{"compound": "IrCo2PdGa4", "space_group": "C2/m", "system": "C2/m site ordering", "method": "HSEsol", "density of states within about 0.4 eV of the Fermi level [states/eV per atom]": 0.261, "spin polarisation near the Fermi level [%]": -3.04, "largest spin moment on one atom [μB]": 1.649}
{"compound": "Pb4SnS3Se2", "space_group": "I4/mmm", "method": "AM05", "remark": "doubtful: it includes the strain energy of another functional's geometry", "energy of formation [eV per atom]": -0.58}
{"compound": "CoPdAu2In", "space_group": "P3m1", "system": "+2% uniaxial strain along [0001]", "method": "r2SCAN", "lattice constant a [Å]": 4.275, "lattice constant c [Å]": 5.787, "density [g/cm³]": 12.22, "mean distance to the nearest neighbour [Å]": 2.676, "shortest distance from Au to its first shell of neighbours [Å]": 2.576, "longest distance from Au to its first shell of neighbours [Å]": 2.973}
{"compound": "C16H22O8", "space_group": "P-1", "system": "at 2 GPa", "method": "HSE06+D3(BJ)", "remark": "doubtful: the cell isn't fully relaxed", "lowest optical phonon at the zone centre (negative if imaginary) [cm⁻¹]": 65.20}